Computed values

rev-vdW-DF2 gives CH3CH2O on CO/Mo(110) at a precoverage of 10.7 CO/nm² (1.12 nm² cell) a net Bader charge on the adsorbate of -0.46 e, a work function change on adsorption of -0.43 eV and a highest harmonic wavenumber of the adsorbate of 3096 cm-1.

rev-vdW-DF2 predicts that the band of the bend of OH bonded to Si and Y (one mode per cell) at the reacting site after the step Y-O-H* + HfCl4 → Y-O-HfCl3* + HCl (earlier: YCp3 binds at O-H and loses Cp as CpH, then H2O replaces the grafted group's Cp with OH, releasing CpH (twice)) on α-cristobalite SiO2(101) with a single-silanol density of 4.9 nm⁻² (1.6 nm² cell) (remark: not checked against measurements; one OH had gained or lost an atom beforehand, which the equation doesn't show; the product may have lower forms) has an infrared intensity (per cell, field normal to the surface) of 52 km/mol.

DFT (r2SCAN) predicts that cleavage fracture on (110) planes in C1 V1 in Fm-3m (cut between atomic planes 1.47 Å apart, with V and C outermost on both sides) (remark: r2SCAN probably overstates the clean faces' magnetism) has a largest atomic magnetic moment (rigidly separated, far apart) of 1.04 μB.

PBEsol ΔSCF on r²SCAN+rVV10 geometries gives a C atom (in C5HF6O2; bonded to H and 2 C) of reacted hexafluoroacetylacetone (enol) (split into C5HF6O2 (on Hf) and H (on O)) on aminated monoclinic HfO2(001), with 3.8 bridging NH2 and 3.8 bridging OH per nm² (coverage 0.95 per nm²) (remark: its lab check passed, but had no case like this; the surface is metastable, as it has a lower form; other products may be lower) a core-level C 1s binding energy (from the vacuum level of the adsorbate-free surface, calibrated to one measured line) of 289.24 eV.

DFT (r2SCAN) gives an O atom (bonded to 3 Ga at 1.84 to 1.90 Å) (the higher in coupling of 2 such) in glassy Ga2O3 (defect-free, quenched sample 6) (remark: such values missed their lab check; a learned potential made the glass) a quadrupole coupling C_Q of ¹⁷O of 5.22 MHz and a field-gradient asymmetry η of 0.70.

RPBE gives O solute diffusion along the fcc-Ir Σ7 (321)/[-111] symmetric tilt GB (remark: the same calculation in r2SCAN missed its lab check) an activation energy including any defect formation (along [-111]) of 1.14 eV, an activation energy including any defect formation (along [1-45]) of 1.54 eV, an activation energy in the easiest direction minus the bulk's of -1.49 eV and an activation energy in the easiest direction minus the bulk's, plus the segregation energy of -2.63 eV.

optB88-vdW on rev-vdW-DF2 geometries predicts that an ordered monolayer of the amine C12H27N (R-NH2 → RNH2*, R = dodecyl) on bare tetragonal SrTiO3(001), TiO2-ended (4.95 molecules per nm², 3 per cell) (remark: this kind of calculation missed its lab check; such changes were mostly too negative) has a change in work function on coating (the step in the vacuum level, with no band bending) of -2.90 eV.

binary-encounter-Bethe (BEB) theory on G0W0 levels//ωB97X-D3(BJ) predicts that gaseous Sc(OH)2 (name: dihydroxoscandium) (remark: not checked against measurements) has a total electron-impact ionization cross section at 50 eV of 8.23 Å², a total electron-impact ionization cross section at 70 eV of 8.72 Å², a total electron-impact ionization cross section at 100 eV of 8.61 Å², a total electron-impact ionization cross section at 200 eV of 7.07 Å², a total electron-impact ionization cross section at 500 eV of 4.30 Å² and a total electron-impact ionization cross section at 1000 eV of 2.64 Å².

DFT (PBEsol) predicts that the band of the umbrella of CH3 bonded to Al (the lower in wavenumber of 2 such; one mode per cell) at the reacting site before the step AlMe2* → AlMe* + Me* (earlier: AlMe3 monomer dissociates at its bond to Me) on bare amorphous InGaZnO4 (1.2 nm² cell) (remark: such values missed their lab check in r2SCAN+rVV10; one small patch, and a learned potential made the glass) has a harmonic wavenumber of 1094 cm-1.

DFT (PBEsol) gives Hf1 Si2 in Cmcm (C49 structure, axes c < a < b, in shear on (010) along [001], other stresses relaxed) a true shear stress (at 1.4% shear strain) of 1.61 GPa, a true shear stress (at 3.5% shear strain) of 3.99 GPa, a true shear stress (at 7% shear strain) of 7.87 GPa, a true shear stress (at 10.5% shear strain) of 11.3 GPa, a true shear stress (at 14% shear strain) of 13.8 GPa and a true shear stress (at 17.5% shear strain) of 15.2 GPa.

rev-vdW-DF2 gives Rh(acac)3 adsorbed on Rh(111) precovered with 3.2 C2H5 per nm² (1.57 nm² cell, acac: acetylacetonate) a shortest bond from adsorbate C to surface Rh of 2.15 Å, a shortest bond from adsorbate O to surface Rh of 2.03 Å, a longest C-C bond length within the adsorbate of 1.52 Å, a longest Rh-O bond length within the adsorbate of 2.07 Å and a longest C-O bond length within the adsorbate of 1.41 Å.

PBEsol on r²SCAN+rVV10 geometries gives a wurtzite-type Ga0.67Sc0.33N(0001) capacitor with Ir-terminated IrAl(001) electrodes at zero bias (8 cation planes thick, ordered alloy with zigzag chains of the rarer cation, CsCl-type IrAl strained to fit the film, abrupt single-domain model) (remark: not checked against measurements) an out-of-plane electric field in the film (negative if it opposes the polarization) of -1.0 MV/cm.

ωB97M-V//ωB97X-D3(BJ) predicts that the electron-induced ion-pair dissociation of gaseous Co(CF3)(CO)3 into CO⁺ and Co(CF3)(CO)2⁻ (remark: not checked against measurements; the double hybrid and the other functionals disagree; a ground state's spin is unsure) has a thermochemical threshold energy at 0 K of 13.23 eV.

TASK gives C_i near SiO2/4H-SiC on the polar (0001) and (0001̄) faces (model 3) (3.6 Å into the 4H-SiC from interface 2, the C face, (000-1), of 4H-SiC against SiO2, bonded to 1 C + 3 Si at charge +2, bonded to 1 C + 3 Si at charge -2) (remark: one site in one model; includes a wider rearrangement of the stack; not converged with the cell's size; its depth differs with its charge; the same calculation in HSE06 missed its lab check) a transition level above valence band of 4H-SiC (-1/-2) of 2.21 eV.

TASK on r²SCAN+rVV10 geometries gives a short-circuited metal-insulator-metal stack (metal: Mo(110), insulator: wurtzite Al0.67Sc0.33N(0001)) (8 cation planes thick, ordered alloy with zigzag chains of the rarer cation, at +1% biaxial strain, bcc Mo strained to fit the film, abrupt single-domain model) (remark: not checked against measurements) an out-of-plane electric field in the film (negative if it opposes the polarization) of 2.0 MV/cm.

DFT (r2SCAN) gives a Si vacancy with added 4 H near the interface of HfO2/SiO2 on Si(001) (3.0 Å into the Si from interface 1, the upper (001) face of Si against SiO2) (remark: one site in one model; not checked against measurements) a binding energy (positive if bound) relative to 4 separate atoms of interstitial H 6.5 Å into the Si (Fermi level at the CBM of Si) of 8.31 eV.